Zr<sub>3</sub>Fe<sub>2</sub>Co [P4/mmm] by r2SCAN -> net spin moment 0.39 μ_B/atom
Mn3AlB4 [Pmmm], -1% biaxial strain in the (001) plane by PBEsol -> net spin moment 0.26 μ_B/atom
GdPd<sub>2</sub>Si<sub>2</sub> [I4/mmm] by HSE03 -> net spin moment 1.42 μ_B/atom
Mn<sub>4</sub>AlC<sub>2</sub>As [P-6m2], FM state by PBEsol -> net spin moment 0.79 μ_B/atom